| crystal | symmetry | system | lab value | method | result |
|---|---|---|---|---|---|
| KSb | P21/c, #14 | - | band gap 0.9 eV | HSE06 hybrid DFT | calculated minimum vertical gap between the valence and conduction bands 1.25 eV |
| PrPtPb | F-43m | - | - | r2SCAN meta-GGA | projected density of states (PDOS) of platinum d orbitals at EF 0.66 per eV per Pt atom |
| Hf2GeO2 | C2/m, #12 | - | - | r2SCAN meta-GGA | mass density 10.68 g/cm^3; energy above the lowest-energy combination of other phases 58 meV/atom; crystal binding energy relative to isolated atoms 6.96 eV per atom; electronic density of states at the Fermi level N(EF) 0.10 per eV per atom |
| ScMg3TiSb4 | C2/c, #15 | spin-paired calculation | - | r2SCAN+rVV10 | V/N 23.7 A^3/atom |
| Al11As7Te6 | F-43m, #216 | - | - | HSE06 hybrid DFT | calculated energy band gap 1.93 eV |
| Ta3Ni4WTe4 | P2/m | - | - | r2SCAN+rVV10 | net magnetization 0.00 μB/atom |
| FeNi3 | P63/mmc | (30-31) surface | - | r2SCAN meta-GGA | surface energy γ 2.45 J/m^2 |
| Cu2NiCl6 (001) surface | C2/m, #12 | - | - | r2SCAN+U | surface energy γ 0.02 J/m^2 |
| Ag5Au3Si2 | P21/m, #11 | - | - | r2SCAN meta-GGA | V/N 18.0 A^3/atom |
| cuprous telluride | P-3m1, #164 | - | - | r2SCAN meta-GGA | V/N 19.6 A^3/atom |
| Mg3GaN3 | C2/m, #12 | - | - | AFQMC on cohesion (against r2SCAN) | auxiliary-field quantum Monte Carlo correction to the cohesive energy -0.01 eV per atom |
| Sc2Ga3N5 | P2/m | - | - | r2SCAN meta-GGA | heat of formation -1.06 eV per atom |